Al8Mo2Nb, slab model of the (100) surface, roughly 14 angstroms thick, using the ordered phase's crystallographic axes, outermost aluminum atoms replaced by cobalt by HSE06 -> theoretical VBM–CBM gap 0.00 eV
In2Al2Cu2Ag in Amm2 by LDA -> theoretical VBM–CBM gap 0.00 eV
Pd2Te2SeS in P21, (100) surface, 6.1 Å film by BEEF-vdW -> theoretical VBM–CBM gap 0.48 eV
Rh3MnSc2 in Cmmm, (010) face, 19.7 Å slab by HSE06 -> theoretical VBM–CBM gap 0.00 eV